First-principles data

* GeZrTiO6 (P3m1, trigonal): GGA-PBEsol (remark: doubtful: it includes the strain energy of another functional's geometry) ΔEf -2.55 eV/atom
* Zn2SSe (Cm): SCAN (remark: doubtful: it includes the strain energy of another functional's geometry) ΔEf -0.85 eV/atom